Q: What does r2SCAN meta-GGA give for Mg1 Mo1 O6 Ra1 Sr1 in F4̄3m (at the lattice parameters of BaSrMgMoO₆)?
A: The average nearest-neighbor distance is 2.118 Å and the mean Ra-site bond distance (CN = 12) is 2.830 Å.

Q: What does r²SCAN+rVV10 give for Sn2Cd2STe2Se in Pm (on the lattice of Sn2Ge2STe2Se)?
A: The average nearest-neighbor distance is 2.722 Å and the mean Cd-site bond distance (CN = 3) is 2.789 Å.

Q: What does r2SCAN meta-GGA give for ordered ZnSe₀.₆Te₀.₄ in C2/m (at the lattice parameters of Sn₅Se₃Te₂)?
A: The average nearest-neighbor distance is 2.423 Å and the mean Zn-site bond distance (CN = 6) is 2.960 Å.

Task: estimate the DFT (PBEsol) result for ZrGa2Si in P4/mmm (on the lattice of ZrGa2Al).
Answer: average nearest-neighbor distance 2.860 Å and mean Si-site bond distance (CN = 12) 2.870 Å

Q: What does r2SCAN meta-GGA give for ordered ZnS₀.₅Te₀.₅ in R3m ((101̄0) biaxial strain, ε∥ = +3%, ε⊥ = 0)?
A: The average nearest-neighbor distance is 2.452 Å, the d_min(Zn–first shell) is 2.372 Å and the largest Zn–ligand distance in the first coordination shell is 2.703 Å.

Task: estimate the HSE06 hybrid DFT result for ordered Si₀.₅Sn₀.₅ in P6₃mc ((0001) biaxial strain, ε∥ = -1.5%, ε⊥ = 0).
Answer: average nearest-neighbor distance 2.571 Å, d_min(Sn–first shell) 2.570 Å and largest Sn–ligand distance in the first coordination shell 2.597 Å

Q: What does r²SCAN+D3(BJ) give for S6 Ta1 Zr2 in P3̄m1 (at the lattice parameters of TaZr₂Se₆)?
A: The average nearest-neighbor distance is 2.559 Å and the mean S-site bond distance (CN = 3) is 2.559 Å.

Q: What does r2SCAN meta-GGA give for Mg2BeHgZn2Te6 in C2 (+2.25% shear strain between [100] and [010])?
A: The average nearest-neighbor distance is 2.616 Å, the d_min(Te–first shell) is 2.467 Å and the largest Te–ligand distance in the first coordination shell is 2.846 Å.

Task: estimate the HSE06 hybrid DFT result for Ba2 Br1 Cl1 H2 O2 in P3m1 (at the lattice parameters of Sr₂H₂O₂ClBr).
Answer: average nearest-neighbor distance 1.812 Å and mean Ba-site bond distance (CN = 3) 2.539 Å

Q: What does r2SCAN meta-GGA give for Ag2 I4 In1 Tl1 in P2/m (at the lattice parameters of Na₂TlInI₄)?
A: The average nearest-neighbor distance is 3.285 Å and the mean Ag-site bond distance (CN = 6) is 3.187 Å.

Task: estimate the r2SCAN meta-GGA result for Al2 Cl4 Hg1 Pb1 in C2/m (at the lattice parameters of HgIn₂PbCl₄).
Answer: average nearest-neighbor distance 2.531 Å and mean Al-site bond distance (CN = 8) 3.146 Å

Task: estimate the r2SCAN meta-GGA result for Ca2 O6 Ru1 Zn1 in I4/m (at the lattice parameters of Sr₂RuZnO₆).
Answer: average nearest-neighbor distance 2.049 Å and mean Ca-site bond distance (CN = 12) 2.804 Å

Task: estimate the r2SCAN meta-GGA result for Nb1 Pt3 in Pm3̄m (at the lattice parameters of NbRh₃).
Answer: average nearest-neighbor distance 2.734 Å and mean Pt-site bond distance (CN = 12) 2.734 Å

Task: estimate the DFT (PBEsol) result for AgSn2 in P63/mmc (on the lattice of AgIn2).
Answer: average nearest-neighbor distance 2.870 Å and mean Sn-site bond distance (CN = 12) 3.182 Å

Q: What does r2SCAN meta-GGA give for RbPbIrH6 in P3m1 (on the lattice of KPbIrH6)?
A: The average nearest-neighbor distance is 1.874 Å and the mean Rb-site bond distance (CN = 9) is 2.767 Å.

Q: What does r2SCAN meta-GGA give for Bi2 Ca2 O7 in C2/m (at the lattice parameters of Ca₂V₂O₇)?
A: The average nearest-neighbor distance is 1.998 Å and the mean Bi-site bond distance (CN = 4) is 1.970 Å.

Q: What does HSE06 hybrid DFT give for RbCa2Cl5 in Immm (+1.2% shear strain between [010] and [100])?
A: The average nearest-neighbor distance is 2.865 Å, the d_min(Ca–first shell) is 2.711 Å and the largest Ca–ligand distance in the first coordination shell is 2.882 Å.

Q: What does r2SCAN meta-GGA give for Be1 Te2 Zn1 in P3m1 ((0001) biaxial strain, ε∥ = -2.25%, ε⊥ = 0)?
A: The average nearest-neighbor distance is 2.476 Å, the d_min(Te–first shell) is 2.436 Å and the largest Te–ligand distance in the first coordination shell is 2.606 Å.

Q: What does r2SCAN meta-GGA give for A15 V₃Ga ([110], [001] shear strain component = +1.8%)?
A: The average nearest-neighbor distance is 2.446 Å, the d_min(V–first shell) is 2.376 Å and the largest V–ligand distance in the first coordination shell is 2.962 Å.

Q: What does r2SCAN meta-GGA give for Cu1 Ni1 Rh1 Sn1 in F4̄3m (at the lattice parameters of RhNiCuGa)?
A: The average nearest-neighbor distance is 2.517 Å and the mean Sn-site bond distance (CN = 8) is 2.517 Å.

Q: What does r2SCAN meta-GGA give for hexagonal La₂O₃ ([11̄00], [0001] shear strain component = +5.4%)?
A: The average nearest-neighbor distance is 2.427 Å, the d_min(La–first shell) is 2.364 Å and the largest La–ligand distance in the first coordination shell is 2.827 Å.

Q: What does r2SCAN meta-GGA give for Ge1 Mn1 in P6/mmm (at the lattice parameters of MnSn)?
A: The average nearest-neighbor distance is 2.710 Å and the mean Ge-site bond distance (CN = 6) is 2.730 Å.

Q: What does r2SCAN meta-GGA give for ordered Ge₀.₇₅Si₀.₂₅ in R3m ((0001) biaxial strain, ε∥ = +2%, ε⊥ = 0)?
A: The average nearest-neighbor distance is 2.439 Å, the d_min(Si–first shell) is 2.412 Å and the largest Si–ligand distance in the first coordination shell is 2.457 Å.

Task: estimate the r2SCAN meta-GGA result for Al1 As6 In5 in P3m1 (-2.25% uniaxial deformation along [11̄00], cell otherwise fixed).
Answer: average nearest-neighbor distance 2.569 Å, d_min(In–first shell) 2.599 Å and largest In–ligand distance in the first coordination shell 2.647 Å